DFT results

Compound  System  Functional  Net spin on all the Si atoms [electrons]  Net spin on all the Sn atoms [electrons]  Net spin on all the Zn atoms [electrons]
Si  tin-zinc pair (Sn$_{Si}$–Zn$_{Si}$), charge -1, spin 1/2, about C3v symmetry  DD-PBE0 on HSE06 geometries  0.59  0.27  0.14